Calculated properties

Within DFT (r2SCAN), an In atom (bonded to 5 O; 3.19 Å from the defect) at interstitial H (charge -1; as H on metal; nearest metals Zn at 1.6 Å, In at 1.8 Å, Ga at 2.5 Å, Zn at 3.0 Å and In at 3.2 Å) in amorphous InGaZnO$_{4}$ generated with a cooling rate of 270 K/ps (remark: not checked against measurements; a learned potential made the glass; usually not the lowest form at this charge; without the cell's charged background, about 0.2 eV higher per unit of positive charge; with the core hole its sign may differ) is found to have an In 1s XPS binding energy shift (initial-state approximation) referenced to the mean of all In sites in the defect-free film of -0.13 eV and an In 1s BE shift (initial state only, same atom, defective minus pristine) of -0.16 eV.